rutile germanium oxide (110) (P42/mnm), d_slab = 12.5 Å; r2SCAN; electron affinity 6.3 eV
monoclinic Mg4ZnO5 (100) (C2/m), d_slab = 17.2 Å; PBE (remark: doubtful: it includes the strain energy of another functional's geometry); specific surface energy 3.3 J/m^2
GaAl3N4 (R-3m), (11-20) surface, 4.4 Å film; SevenNet-0 (machine-learned potential); specific surface energy 3.0 J/m^2
orthorhombic W5Mo (010) (Cmmm), d_slab = 4.5 Å; PBE; DOS within ~0.2 eV of EF 1.029 states/eV per atom
rhombohedral Cu3AgO2 (R-3m); LDA; electron band mass 0.77 m_0
monoclinic SbAsO4 (P21/m), ultrathin sheet, 2 ML; r2SCAN+rVV10; E_vac − E_VBM 6.7 eV
monoclinic Hg3ZnSe2TeS (Pm); Stillinger-Weber (force field); incompressibility 57 GPa
InSc2N3 (P-3m1), (10-10) surface, 8.4 Å film; PBE; electron affinity 3.5 eV